Calculated properties

HISS run on Ga on Si's site near the interface of SiO2 on the polar faces of GaN, 2.0 Å into the amorphous SiO2 from interface 1, the Ga face, (0001), of GaN against SiO2, at a site bonded to 4 O (remark: one site in one model; involves a charge at which the stack's own anions bond to each other; the same calculation in HSE06 missed its lab check) finished: E(+1/0) − EV, with EV of GaN = 0.77 eV
PBEsol on HSE06 geometries run on θ-aluminium oxide, Mg_Al-Si_Al complex, charge -1, spin 1/2, on the Al site with 4 O at a mean 1.77 Å and the Al site with 6 O at a mean 1.93 Å, about C1 symmetry, nucleus: Si with 4 O at 1.68 to 1.77 Å, part of the defect and with the most spin (remark: this charge is never the stable one) finished: ∫(ρ↑ − ρ↓) dV over the atom's Voronoi cell = 0.333 electrons
PBE0-D3(BJ) on r2SCAN+rVV10 geometries run on ZnSnO₃ glass, reaction Zn-O + NH3 → Zn-NH2 + H-O of one molecule with one Zn-O bond, for the bond with the lowest-energy transition state found (remark: barely checked against measurements; a learned potential made the glass; probably about 0.2 eV too low, to judge by coupled cluster on molecules; the search is unsure in glasses with a metal; a higher saddle may lie on the way) finished: E_act with respect to the molecule's most favorable state next to the bond = 0.60 eV
r²SCAN run on C on Si's site with added H near the interface of nitrided SiO2 on 4H-SiC(11-20), d = 0.9 Å into 4H-SiC from interface 1 (remark: one site in one model; the passivant doesn't stay bonded at the defect; this method missed its lab check) finished: d(N-H), q = +1 = 1.015 Å, harmonic wavenumber of the N-H stretching vibration for charge state +1 = 3515 1/cm, anharmonic N-H stretch wavenumber, charge state +1 = 3369 1/cm, harmonic N-D stretch wavenumber at charge state +1 = 2569 1/cm, anharmonic N-D stretch wavenumber at charge state +1 = 2490 1/cm
r2SCAN+rVV10 run on α-cristobalite SiO₂(101) slab bearing 4.9 single silanols (≡Si-OH) per square nanometer of surface, band of the bend of CH bonded to two O (mixed with the antisymmetric O-C stretch of CH bonded to two O; the higher in wavenumber of 2 such; one mode per cell) at the reacting site after the step O-Ru(C5H5)* + HCOOH → O-Ru(O2CH)* + CpH (earlier: RuCp2 binds at O-H and loses Cp as CpH), in-plane cell area of 1.6 nm² (remark: the product may have lower forms) finished: relative contribution of the named vibration to the band = 68 %
transition-state theory on HSE06-D3(BJ)//r2SCAN+rVV10 run on clean InAs(001)-β2(2×4), reaction SiH4(g) → SiH3* + H* (dissociative adsorption) at the two atoms of one dimer (bare As and bare As), the dimer is a top one, 2.96 nm² cell (remark: r2SCAN+rVV10 missed its lab check on barriers) finished: log10(rate/s⁻¹) per free site from the gas at 1 Torr, 400 °C = -6.8, log10(rate/s⁻¹) per free site from the gas at 1 Torr, 550 °C = -4.9, log10(rate/s⁻¹) per free site from the gas at 1 Torr, 700 °C = -3.5, log10 of the surface reaction rate constant in s⁻¹, starting from the adsorbed state, at 400 °C = -0.9, log10 of the surface reaction rate constant in s⁻¹, starting from the adsorbed state, at 550 °C = 1.5, log10 of the surface reaction rate constant in s⁻¹, starting from the adsorbed state, at 700 °C = 3.2
RPBE//rev-vdW-DF2 run on Zr(CH₃CH(CH₂)CH₃)F₃* ⟶ ZrF₃* + CH₃CH(CH₂)CH₃* over the Al termination of D023-type ZrAl₃(110) (remark: this method puts whole depositions too far uphill) finished: energy change of the surface reaction, each species adsorbed on its own = 0.19 eV
HSE06//r2SCAN+rVV10 run on initially bare Si(111), with adatoms and rest atoms (2×2), after adsorbing 7.8 HCl per nm², removal of one surface atom as SiCl2(g), 1.53 nm² cell (remark: not checked against measurements; a rebuilt layer, which a real surface needn't reach; an upper bound) finished: energy cost of removal at the easiest site found, with any ligands abstracted from the surface = 1.06 eV
transition-state theory on rev-vdW-DF2//r2SCAN+rVV10 run on (0001) facet of LaF₃, ligand transfer F* + SiFCl3 → Cl* + SiF2Cl2, which hands Cl to a top La atom (originally bonded to 9 F), surface area of 1.33 nm² per cell (remark: r2SCAN+rVV10 missed its lab check on barriers; a lower path may exist; other bonds change too) finished: log10(rate/s⁻¹) per free site, from the gas at 1 Torr and 150 °C = 1.2, log10(rate/s⁻¹) per free site, from the gas at 1 Torr and 250 °C = 1.1, log10(rate/s⁻¹) per free site, from the gas at 1 Torr and 350 °C = 1.0, log10 of the surface reaction rate constant in s⁻¹ at 150 °C, from the adsorbed state = 8.0, log10 of the surface reaction rate constant in s⁻¹ at 250 °C, from the adsorbed state = 8.9, log10 of the surface reaction rate constant in s⁻¹ at 350 °C, from the adsorbed state = 9.5
PBEsol run on α-PbO2-type TiO2 with 2 Al for Ti and 1 Mo for Ti in 16 formula units, lowest arrangement found, stress-free (remark: the same calculation in r2SCAN+rVV10 missed its lab check; these methods wrongly put other TiO2 phases below rutile; the α-PbO2-type cell's phonons weren't tested) finished: E − E_rutile = -9.7 meV per formula unit
ωB97X-D3(BJ) run on gas-phase reaction W(CH₃)₅(NH₂) + NH₃ → W(CH₃)₄(NH₂)₂ + CH₄ finished: length of the new tungsten–nitrogen bond in the first reaction product = 1.97 Å, MBO(W–N) for the new bond in the first product = 1.25, Hirshfeld atomic charge of tungsten in product 1 = 0.66 e, new H–C bond length in the second product = 1.10 Å, Mayer bond order (MBO) of the newly formed H–C bond in the second product = 1.00
PBEsol on HSE06 geometries run on beta-gallia, Ca_Ga-Fe_Ga complex, charge -1, spin 5/2, on the Ga site with 6 O at a mean 2.00 Å and the Ga site with 6 O at a mean 2.00 Å, about C1 symmetry, nucleus: O with 3 Ga at 1.85 to 2.11 Å and 1 Fe at 2.08 Å, 2.08 Å from the atom with the most spin finished: ¹⁷O A_iso = -9.89 MHz, anisotropic ¹⁷O hyperfine coupling constant b (A∥ = a + 2b) = -3.06 MHz, quadrupolar coupling constant χ of oxygen-17 = -2.82 MHz, ∫(ρ↑ − ρ↓) dV over the atom's Voronoi cell = 0.097 electrons
r²SCAN run on InGaZnO4 [P2/m], Si on Ga's site next to a vacancy of In, with its cations ordered, on the In site with 6 O neighbours at a mean 2.19 Å, net spin 2 μB at charge 0 and 1 μB at charge -1 (remark: one charge is never the lowest (negative U); the same atoms are lower as another defect; this method missed its lab check) finished: charge-state transition level (0/−1) referenced to the VBM = 0.21 eV, charge-state transition level (0/−1) under the CBM = 1.58 eV
r2SCAN ΔSCF run on zinc-blende CdTe [F-43m], Ge on Cd's site, charge 0, atom: Cd with 4 Te at 2.84 Å, 4.7 Å from the defect (remark: such values missed their lab check, which had only other elements) finished: Cd 3d BE shift vs. pristine crystal = 0.00 eV, initial-state component of the cadmium 3d XPS chemical shift, referenced to the defect-free host = 0.02 eV, core-hole screening component of the cadmium 3d XPS chemical shift vs. the defect-free crystal = -0.02 eV
r²SCAN run on rutile SnO2 [P42/mnm], Ge on Sn's site next to a vacancy of Sn, in the lowest form on its migration path (remark: depends on the cell's size; a rival form or path lies close; an unsure charge correction; not checked against measurements) finished: defect relaxation volume in charge state -4 at EF = E_VBM = 2.0 Å^3, V_rel (q = -4, EF = CBM) = -32.3 Å^3
binary-encounter-Bethe (BEB) theory on G0W0 levels//ωB97X-D3(BJ) run on gaseous GeMe3(NSi2H6), name: (disilylamino)trimethylgermane (remark: this method missed its lab check) finished: peak electron-impact TICS = 24.0 Å²